First-principles data

## hydroxylated monoclinic HfO2(-111), with 2.3 terminal OH and 2.3 bridging OH per nm², reaction O-H* + MoO2Cl2 → O-MoO2Cl* + HCl at a full inhibitor layer of (dimethylamino)trimethylsilane (bound by SiMe3(NMe2) + H* → SiC3H9* + C2H7N; 3.1 per nm²), less one molecule per cell,, 1.31 nm² cell, gas at 10 Pa
transition-state theory on optB88-vdW//r2SCAN+rVV10 results
remark: not checked against measurements; a lower path may exist; from a constrained structure, not a true saddle; the reference layer relaxed to a lower form; the top may be a constrained point on the way into the layer; with estimated vibrations
log10 of the net rate per site in s⁻¹ at 250 °C, ignoring competing reactions: -1.9
log10 of the net rate per site in s⁻¹ at 400 °C, ignoring competing reactions: 0.6
log10 of the net rate per site in s⁻¹ at 550 °C, ignoring competing reactions: 0.5

## bare TiN(100) surface, bis(ethylcyclopentadienyl)ruthenium adsorbed on a full inhibitor layer of iodoethane (bound by EtI → C2H5* + I*; 1.7 per nm²), 1.78 nm² cell
optB88-vdW//r2SCAN+rVV10 results
remark: not checked against measurements
adsorption energy for molecular (undissociated) adsorption, negative if favourable: -1.71 eV

## bare Cu(100), tetrakis(dimethylamido)hafnium adsorbed on a full inhibitor layer of aniline (bound by aniline → C6H6N* + ½ H2; 3.9 per nm²), 1.01 nm² cell, gas at 10 Pa
transition-state theory on r2SCAN+rVV10 results
remark: not checked against measurements; with estimated vibrations
log10 θ_mol,eq (fractional, non-reactive) at 250 °C: -8.4

## clean Ru(0001), reaction [C4H10Si]* + Ru(tmm)(CO)3 → [C4H10Si]Ru(tmm)(CO)2* + CO (Ru(tmm)(CO)3 = tricarbonyl(trimethylenemethane)ruthenium) at a full inhibitor layer of butylsilane (bound by SiH3(nBu) → SiC4H10* + H2; 6.3 per nm²), 1.57 nm² cell, gas at 10 Pa
transition-state theory on optB88-vdW//r2SCAN+rVV10 results
remark: not checked against measurements; from a constrained structure, not a true saddle; the reference layer relaxed to a lower form; with estimated vibrations
log10 of the surface reaction rate constant relative to the adsorbed state, k in s⁻¹, T = 250 °C: -76.0

## α-cristobalite SiO2(101) surface with 4.9 Si-H groups per nm², reaction Si-H* + Hf(MeCp)2Me(OMe) → Si-OMe* + HfH(MeCp)2Me (Hf(MeCp)2Me(OMe) = methoxo(methyl)bis(methylcyclopentadienyl)hafnium), 1.63 nm² cell, gas at 10 Pa
transition-state theory on rev-vdW-DF2//r2SCAN+rVV10 results
remark: this method missed its lab check on sticking probabilities; a lower path may exist
activation energy for reaction out of the adsorbed state from the Arrhenius equation at 250 °C: 1.23 eV
log10 of the surface reaction rate constant relative to the adsorbed state, k in s⁻¹, T = 250 °C: -1.9
decadic logarithm of the reverse reaction rate constant, k in s⁻¹, at 250 °C: 2.4
log10 of the reaction probability at 250 °C: -15.8

## Si(110) at 1 ML H coverage (one H on every top-layer Si), reaction MoCl5 → MoCl4* + Cl* (opening one of the surface's Si-Si bonds), 1.25 nm² cell, gas at 10 Pa
transition-state theory on optB88-vdW//r2SCAN+rVV10 results
remark: r2SCAN+rVV10 missed its lab check on sticking probabilities; a higher saddle may lie on the way; a spin crossing wasn't calculated; other bonds change too; the product can fall back, so it assumes a further step that takes 1 s; with estimated vibrations
log10 of the net rate per site in s⁻¹ at 150 °C, ignoring competing reactions: -14.1
log10 of the net rate per site in s⁻¹ at 250 °C, ignoring competing reactions: -14.0
log10 of the net rate per site in s⁻¹ at 350 °C, ignoring competing reactions: -14.0
log10 of the net rate per site in s⁻¹ at 450 °C, ignoring competing reactions: -13.9

## clean W(110), reaction C4H9S* + H2O → BuSH + OH* at a full inhibitor layer of butanethiol (bound by BuSH → C4H9S* + ½ H2; 6.1 per nm²), 1.48 nm² cell, gas at 10 Pa
transition-state theory on rev-vdW-DF2//r2SCAN+rVV10 results
remark: r2SCAN+rVV10 missed its lab check on layers' densities and losses; includes a rearrangement of the surface; the loss may only thin the layer
log10 of the net rate per site in s⁻¹ at 150 °C, ignoring competing reactions: -8.8
log10 of the net rate per site in s⁻¹ at 250 °C, ignoring competing reactions: -5.9
log10 of the net rate per site in s⁻¹ at 350 °C, ignoring competing reactions: -3.9
log10 of the net rate per site in s⁻¹ at 450 °C, ignoring competing reactions: -2.8

## wurtzite CoO(0001) with 5.7 bridging OH per nm² (a model of cobalt's native oxide), reaction Ru(tmm)(CO)3 → C7H5O3Ru* + H* (by C-H scission, and then H2O leaves to the gas; Ru(tmm)(CO)3 = tricarbonyl(trimethylenemethane)ruthenium) at a full inhibitor layer of 3-hexyne (bound by hexyne + H* → C6H11*; 2.8 per nm²), 1.40 nm² cell, gas at 10 Pa
transition-state theory on optB88-vdW//r2SCAN+rVV10 results
remark: not checked against measurements; this method nearly closes the oxide's gap; with estimated vibrations
kB T² d ln k_des/dT for the gaseous product at 250 °C: 1.02 eV
log10 of the rate coefficient for desorption of the gaseous product in s⁻¹ at 250 °C: 6.9

## model native oxide of Mo: a-MoO3, 4.1 OH nm⁻², reaction Ru(PhEt)(Et-chd) → C16H21Ru* + H* (by C-H scission; Ru(PhEt)(Et-chd) = (1-ethyl-1,4-cyclohexadiene)(ethylbenzene)ruthenium), 1.46 nm² cell
optB88-vdW//r2SCAN+rVV10 results
remark: not checked against measurements; one patch of a glass that a learned potential made
ΔEr for forming the adsorbed products from the non-interacting reactants: -1.69 eV

## amorphous Al2O3 slab terminated by 7.2 F per nm², bis(cyclopentadienyl)ruthenium adsorbed, 1.11 nm² cell
HSE06-D3(BJ)//r2SCAN+rVV10 results
remark: not checked against measurements; one patch of a glass that a learned potential made; the slab has a lower form
adsorption energy for molecular (undissociated) adsorption, negative if favourable: -1.09 eV

## clean CoSi2(111) terminated by a Si-Co-Si trilayer, RuO4 adsorbed, 1.10 nm² cell
transition-state theory on rev-vdW-DF2//r2SCAN+rVV10 results
remark: not checked against measurements
molecular desorption activation energy from the local Arrhenius slope at 250 °C: 4.87 eV
log10 of the molecular desorption rate constant in s⁻¹ at 150 °C: -40.3
log10 of the molecular desorption rate constant in s⁻¹ at 250 °C: -29.2
log10 of the molecular desorption rate constant in s⁻¹ at 350 °C: -21.7
log10 of the molecular desorption rate constant in s⁻¹ at 450 °C: -16.2

## hydroxylated m-ZrO2(-111) with 4.5 bridging OH/nm², HfCl4 adsorbed on a full inhibitor layer of acetic acid (bound by AcOH + OH* → C2H3O2* + H2O; 4.5 per nm²), 1.33 nm² cell
transition-state theory on r2SCAN+rVV10 results
remark: not checked against measurements; the adsorbed precursor has a lower state, perhaps behind a barrier; with estimated vibrations
log10 A (s⁻¹), molecular desorption, 250 °C: 17.3

## amorphous Si3N4 with 4.3 NH2 and 4.3 NH per nm², carrying the product of Ru(PhEt)(Et-chd) → Ru(PhEt)* + Et-chd, reaction Ru(PhEt)* + H2 → Ru(PhEt)(H2) (which leaves the surface, with the co-reactant's H-H bond parted), 1.16 nm² cell, gas at 10 Pa
transition-state theory on ωB97M-V//r2SCAN+rVV10 results
remark: not checked against measurements; a higher saddle may lie on the way; a lower path may exist; a spin crossing wasn't calculated; an upper limit; its edge-sharing tetrahedra may be unusually reactive; its electronic state is in doubt; one patch of a glass that a learned potential made; the precursor's own reaction is doubtful; the reference surface relaxed to a lower form; the slab has a lower form; the surface rearranged as it relaxed
decadic logarithm of the reverse reaction rate constant, k in s⁻¹, at 250 °C: 6.8
log10 of the reaction probability at 250 °C: -6.8

## clean Mo(110), reaction ZnEt2 → C4H9Zn* + H* (by C-H scission; ZnEt2 = diethylzinc) at a full inhibitor layer of butanethiol (bound by BuSH → C4H9S* + ½ H2; 5.9 per nm²), less one molecule per cell,, 1.54 nm² cell
optB88-vdW//r2SCAN+rVV10 results
remark: not checked against measurements; other bonds change too; the top may be a constrained point on the way into the layer
ETS relative to the separated reactants: -0.22 eV
ΔE‡ shift of the TS level by the inhibitor (inhibited − uninhibited, best site on each): 1.18 eV

## amorphous Ta2O5 with 4.7 OH per nm², carrying the product of O-H* + MoOF4 → O-MoOF3* + HF, H2 adsorbed, 1.27 nm² cell
transition-state theory on HSE06-D3(BJ)//r2SCAN+rVV10 results
remark: not checked against measurements; one patch of a glass that a learned potential made; the precursor's own reaction is doubtful; the slab has a lower form
log10 of the molecular desorption rate constant in s⁻¹ at 150 °C: 12.2
log10 of the molecular desorption rate constant in s⁻¹ at 250 °C: 12.2
log10 of the molecular desorption rate constant in s⁻¹ at 350 °C: 12.2
log10 of the molecular desorption rate constant in s⁻¹ at 450 °C: 12.2

## W native oxide, modeled as a-WO3 with 4.1 OH/nm², reaction O-H* + Ru(EtCp)(dmpd) → O-Ru(EtCp)* + Hdmpd (Ru(EtCp)(dmpd) = (2,4-dimethylpentadienyl)(ethylcyclopentadienyl)ruthenium), 1.46 nm² cell
optB88-vdW//r2SCAN+rVV10 results
remark: not checked against measurements; one patch of a glass that a learned potential made
ΔEr for forming the adsorbed products from the non-interacting reactants: -1.42 eV
net reaction energy with reactants and products at infinite separation: -0.01 eV
by-product desorption energy: 1.40 eV